Within r2SCAN+rVV10, MeSH adsorbed on bare monoclinic ZrO2(-111) (molecular adsorption, coverage 0.75 nm⁻²) (remark: at best metastable, as a reacted form is lower in r2SCAN+rVV10) is found to have a shortest bond from adsorbate S to surface Zr of 2.81 Å, a shortest hydrogen bond (S-H···O, from the adsorbate's H to the acceptor) of 1.90 Å, a largest change in S-H bond length on adsorption of 0.030 Å, a largest change in C-H bond length on adsorption of 0.005 Å and a largest change in S-C bond length on adsorption of 0.001 Å.